Calculated properties

- AgCuCdGeSe₄ in I-4, (110) facet: r2SCAN+rVV10 specific surface energy 0.64 J/m²
- TiBeSi in Pnma, (100) facet: r2SCAN specific surface energy 2.37 J/m²
- Cu₆IrO₈ in Immm, (100) facet: r2SCAN specific surface energy 1.16 J/m²
- LaBi in I4/mmm, (001) facet: optB86b-vdW specific surface energy 0.09 J/m²
- Ge(SeO₃)₂ in Pa-3, (201) facet: r2SCAN+rVV10 specific surface energy 1.02 J/m²
- HfTa₂ON₄ in Cmcm, (023) facet: r2SCAN specific surface energy 1.29 J/m²
- Hg₂In₄Sn₂SeS₁₁ in C2/m, (010) facet: r2SCAN+rVV10 specific surface energy 0.51 J/m²
- Ta2NbW5Os in C2/m, (50-1) surface: r2SCAN specific surface energy 3.16 J/m²
- AgBe₂AlO₄ in P-3m1, (11-20) facet: r2SCAN+rVV10 specific surface energy 1.61 J/m²
- Pt₂Cu₃Bi₂Sb₄ in P-3m1, (0001) facet: r2SCAN+D4 specific surface energy 0.37 J/m²
- Cs5Ge3 in P1, (010) surface: r2SCAN specific surface energy 0.09 J/m²
- ScCu₂₄Al₇ in Pm-3m, (111) facet: r2SCAN specific surface energy 1.44 J/m²
- YOF in Pnma, (011) facet: r2SCAN specific surface energy 1.05 J/m²
- Th3ReC4 in Pmmm, (001) surface: r2SCAN+rVV10 specific surface energy 1.42 J/m²
- TaNbC₂ in P6₃/mmc, (10-10) facet: r2SCAN specific surface energy 2.49 J/m²
- monoclinic Cu₂SiS₃, (13-3) facet: r2SCAN+rVV10 (remark: may be polar) specific surface energy 0.67 J/m²
- Be₂Ga₂Al₄O₁₁ in C2/c, (110) facet: r2SCAN specific surface energy 1.76 J/m²
- Sr3SnSeS3 in R3m, (21-31) surface: r2SCAN specific surface energy 0.48 J/m²
- Ta₁₅C₁₄ in Immm, (001) facet: r2SCAN specific surface energy 1.60 J/m²
- LiMo₃B₈ in C2/m, (112) facet: r2SCAN specific surface energy 1.82 J/m²
- Cd5In6Al4S20 in I-4, (110) surface: r2SCAN+rVV10 (remark: perhaps lowered by a distortion) specific surface energy 0.83 J/m²
- Ca₂AuO₂Cl in R-3m, (0001) facet, alternative termination: r2SCAN (remark: may be polar) specific surface energy 1.76 J/m²
- Ta₆In₃C₄ in P-3m1, (0001) facet: r2SCAN specific surface energy 1.11 J/m²
- Nb36O37 in Cmmm, (111) surface: r2SCAN specific surface energy 2.35 J/m²